Simulation summary

Compound	Method	Remark	Result
Te on Se's site beside a vacancy of Se across the layer in free-standing monolayer 2H-WSe2	r2SCAN+rVV10	not checked against measurements	formation energy when neutral (from solid Te and solid Se) 3.86 eV
freestanding 2H-phase MoS<sub>2</sub> monolayer with one Mo atom replaced by Ti under 4% in-plane biaxial tension	r2SCAN+rVV10	a lower bound, as the guest's own compounds aren't counted; not checked against measurements	formation energy when neutral (Mo-rich, with Ti from hcp Ti) -1.00 eV; formation energy when neutral (S-rich, with Ti from hcp Ti) -3.63 eV
Bi_Mo defect in a free-standing 2H-MoSe<sub>2</sub> monolayer	r2SCAN+rVV10	a lower bound, as the guest's own compounds aren't counted; not checked against measurements	formation energy when neutral (Mo-rich, with Bi from solid Bi) 5.17 eV; formation energy when neutral (Se-rich, with Bi from solid Bi) 3.12 eV
a vacancy of Mo beside O on Te's site in free-standing monolayer 2H-MoTe2	rev-vdW-DF2	a lower bound, as the guest's own compounds aren't counted; not checked against measurements	formation energy when neutral (Mo-rich, with O from O2 gas) 1.10 eV; formation energy when neutral (Te-rich, with O from O2 gas) 0.83 eV
substitutional Si on the Sn site in a freestanding puckered SnS monolayer	r2SCAN+rVV10	the same atoms are lower as another defect; a lower bound, as the guest's own compounds aren't counted; not checked against measurements	formation energy when neutral (Sn-rich, with Si from diamond-structure Si) 0.88 eV; formation energy when neutral (S-rich, with Si from diamond-structure Si) 0.11 eV
phosphorus occupying one sulfur site in a single layer of 2H-WS<sub>2</sub> in vacuum with both in-plane lattice constants reduced by 2%	HSE06 hybrid DFT	depends on the cell's size; not checked against measurements	formation energy when neutral (from black P and α-S) 2.28 eV
neighbouring Cd_B + V_N pair in unsupported monolayer h-BN	rev-vdW-DF2	depends on the cell's size; a lower bound, as the guest's own compounds aren't counted; not checked against measurements	formation energy when neutral (B-rich, with Cd from hcp Cd) 6.51 eV; formation energy when neutral (N-rich, with Cd from hcp Cd) 6.51 eV
Sb-for-Hf substitution in a freestanding 1T-phase HfS<sub>2</sub> monolayer	HSE06 hybrid DFT	a lower bound, as the guest's own compounds aren't counted; not checked against measurements	formation energy when neutral (Hf-rich, with Sb from solid Sb) 5.29 eV; formation energy when neutral (S-rich, with Sb from solid Sb) -0.03 eV